[ωB97M-V/SMD//B3LYP-D4] intermediate in the aqueous cleavage of the Ge-O bond of Ge(OH)3-OSiH3 (a cluster model of SiGe's oxide) by HF2⁻, 2 further explicit waters, etchant at 1 mol/L, associative path; at this point: adduct: Ge-O Wiberg bond order (bond to the leaving group) = 0.68, intrinsic atomic orbital charge on the central Ge = 1.76 e, intrinsic atomic orbital charge on the leaving O = -0.99 e, Ge-F Wiberg bond order (new bond) = 0.45